r²SCAN ΔSCF on r²SCAN+rVV10 geometries gives a C atom (bonded to 2 H, O and C) of intact adsorbed EtOH on monoclinic HfO2(001) after amination, with bridge-bonded NH2 at 3.8 nm⁻² and bridge-bonded OH at 3.8 nm⁻² (adsorption density 0.95 nm⁻²) (remark: its lab check passed, but had no case like this; the surface is metastable, as it has a lower form) a C 1s core-level binding energy (CLBE, from the surface's pre-adsorption vacuum level, aligned to one measured peak) of 291.78 eV.
harmonic transition-state theory on rev-vdW-DF2 gives the conversion of adsorbed Al(C2H5)3 and adsorbed RuCl4 into adsorbed Al(C2H5)3Cl and adsorbed RuCl3 on Al/Ru-terminated RuAl(110) (remark: this method missed its lab check on barriers; close to its periodic image, so may depend on the cell's size; the path's real top is probably higher; only an estimate, as no saddle converged; further bonds break past the saddle) a log10 of the forward rate constant in s⁻¹ at 200 °C, per site at unit coverages of -6.7, a log10 of the forward rate constant in s⁻¹ at 300 °C, per site at unit coverages of -3.3 and a log10 of the forward rate constant in s⁻¹ at 400 °C, per site at unit coverages of -0.9.
G0W0@ωB97X-D3(BJ)//ωB97X-D3(BJ) gives gaseous Cr(CO)4(SMe2) (name: tetracarbonyl(dimethyl sulfide)chromium) (remark: not checked against measurements) an EB of occupied level 19 (numbered from the HOMO, degenerate levels grouped) of 18.4 eV, an EB of occupied level 20 (numbered from the HOMO, degenerate levels grouped) of 18.7 eV, an EB of occupied level 21 (numbered from the HOMO, degenerate levels grouped) of 20.6 eV, an EB of occupied level 22 (numbered from the HOMO, degenerate levels grouped) of 23.7 eV, an EB of occupied level 23 (numbered from the HOMO, degenerate levels grouped) of 26.1 eV and an EB of occupied level 24 (numbered from the HOMO, degenerate levels grouped) of 33.5 eV.
PBEsol on r²SCAN geometries predicts that an additional platinum atom in the amorphous Ni55W45 matrix (largest interstitial voids as initial sites, relaxed, arithmetic mean over sites) (remark: not checked against measurements; a learned potential made the glass) has a heat of solution relative to bulk Pt of -0.66 eV.
HSE06-D3(BJ)//r²SCAN+rVV10 predicts that the ligand transfer F* + AlCl(CH3)2 → Cl* + AlF(CH3)2, which hands Cl to a top Ga atom (originally bonded to 3 F and 2 O; already with 2 Cl in place of as many F) on fluorine-passivated β-Ga2O3(010) with 11.6 fluorine atoms per nm² (surface unit cell of 1.37 nm²) (remark: not checked against measurements; other bonds change too; the ligand ends on another atom; the surface is metastable, as it has a lower form) has a reaction energy from the most strongly bound state found to the separated products of 2.15 eV.
HSE06 gives a-HfO2/a-InGaZn4O7 interface with a nearby oxygen vacancy (d_int = 0.6 Å (in a-InGaZn4O7, from interface #1)) (remark: one site in one model; one charge is only metastable; the defect moves or rebonds away from this site; a lower state of another sort isn't counted; a lower structure may be missing; this method missed its lab check) a +2/+1 CTL referenced to the VBM of amorphous InGaZn4O7 of 3.78 eV.
HSE06 predicts that the vacancy–scandium complex (VN–ScGa) in hexagonal gallium mononitride (charge -1, spin 1, about Cs symmetry, nucleus: Sc with 3 N at 2.11 to 2.13 Å, part of the defect and with the most spin) (remark: the ground state is unsure) has a Voronoi spin population of the atom of 0.482 electrons, an atomic s spin population ρs (PAW sphere) of 0.006 electrons, a local p-channel spin population (PAW-sphere projection) of 0.048 electrons and a d-projected spin magnetization within the atom's PAW sphere of 0.305 electrons.
HSE06 on r²SCAN geometries gives an O atom (bonded to 3 In and 1 Zn; 3.62 Å from the defect) at interstitial H (charge -1; as a hydroxyl; nearest metals Ga at 2.3 Å, In at 2.6 Å, In at 2.8 Å, In at 2.8 Å and Ga at 3.0 Å) in amorphous 3:1:2 indium-gallium-zinc oxide (remark: such values missed their lab check; a learned potential made the glass; it may ionize in a larger cell; metals trap two of the electrons, and in HSE06 such forms are almost never as stable as charge +1; the sign means little, as η is near 1) a C_Q(¹⁷O) of -1.31 MHz.